AM05 gives Sr4SeTe3 (Cmmm) an E_f of -1.90 eV/atom.
PBEsol predicts that neutral interstitial Ag in AgKCl3 (C2/c) (30-site supercell, all Δμ = 0 relative to the elemental phases) (remark: doubtful) has a defect formation energy of 0.01 eV.